{"compound": "trigonal ordered Ga0.75Al0.25As", "space_group": "No. 156", "method": "PBEsol", "volume [Å³/atom]": 23}
{"compound": "tetragonal C1 N1 Ta1 Ti1", "space_group": "No. 123", "system": "neutral C on the N site, 32 atoms/cell", "method": "AM05", "density of states within about 0.4 eV of the Fermi level [states/eV per atom]": 0.336}
{"compound": "trigonal Ga1 Ge1 Sb1 Sn1 Te5", "space_group": "No. 156", "method": "r²SCAN+rVV10", "remark": "doubtful: it includes the strain energy of another functional's geometry", "energy of mixing from Ge2SbGaTe5 and Sn2SbGaTe5 in the P3m1 structure [meV/atom]": 4.474}
{"compound": "orthorhombic C1 Si1", "space_group": "No. 44", "system": "N-for-C substitution, 6.25% N doping, +2.25% biaxial strain in the (110) plane", "method": "HSE06", "remark": "doubtful", "net spin moment of the cell [μB]": 0.250, "largest spin moment on one atom [μB]": 0.009}
{"compound": "wurtzite InN", "space_group": "P63mc", "system": "(10-10) surface, 9.2 Å film", "method": "PET-OMAD-S (machine-learned potential)", "surface energy [J/m2]": 1.3}
{"compound": "rhombohedral In1 Sb1 Se1 Te2", "space_group": "No. 160", "system": "two-dimensional crystal, thickness of 2 layers", "method": "r²SCAN", "remark": "doubtful", "ionization energy [eV]": 4.4}
{"compound": "tetragonal LaVO4 (1 0 0)", "system": "t_film = 7.5 Å", "method": "PBEsol", "ionization energy [eV]": 7.0}
{"compound": "CaF2-type NiSi2 (1 1 1)", "system": "t_film = 9.3 Å", "method": "LDA", "density of states within about 0.2 eV of the Fermi level [states/eV per atom]": 0.330}
{"compound": "orthorhombic Li2 Se1", "space_group": "No. 71", "system": "ε_biaxial = +0.5%, strain plane (110)", "method": "PBE", "calculated widest gap near the Fermi level [eV]": 2.957, "calculated gap between filled and empty levels [eV]": 2.957}
{"compound": "Li2BaCaH6", "space_group": "Fm-3m", "method": "PBEsol", "mean electron mass [m_e]": 0.41}
{"compound": "Zr2AlN MAX phase", "system": "P-for-N substitution, substitution level 1/8", "method": "LDA", "density of states within about 0.4 eV of the Fermi level [states/eV per atom]": 0.380}
{"compound": "hexagonal ordered Ta0.25Nb0.75N (11-20)", "space_group": "No. 187", "system": "t_film = 4.4 Å", "method": "PBEsol", "calculated band gap [eV]": 0.0}